RPBE predicts that Ru diffusion in bulk bcc Mo (remark: the same calculation in r2SCAN missed its lab check) has an E$_{m}$(Ru_Mo–V_Mo) of 1.09 eV.